Calculated properties

crystal	case	theory	remark	result
pristine NiAl(110) surface	etch step NF3(g) → F (on 1 Al) + 2 F (each on 2 Al) + N (on 2 Al and 2 Ni) (NF3 breaking its N-F bond), 0.92 nm² cell	rev-vdW-DF2//r²SCAN+rVV10	not checked against measurements	activation barrier (from the adsorbed state) 0.20 eV; transition-state energy (relative to the separated reactants) 0.09 eV; reverse barrier 9.81 eV; overall barrier (largest rise from any state to a later one) 0.20 eV
α-cristobalite SiO₂(101) with a single-silanol density of 4.9 nm⁻²	band of the Si-O stretch of OH bonded to Hf and Si (mixed with the motion of the slab's own bonds; one mode per cell) at the reacting site before the step O-HfCl3* + H2S → O-HfCl2(SH)* + HCl (earlier: HfCl4 binds at O-H and loses Cl as HCl), 1.6 nm² cell	rev-vdW-DF2	-	mean length of the stretching bonds 1.688 Å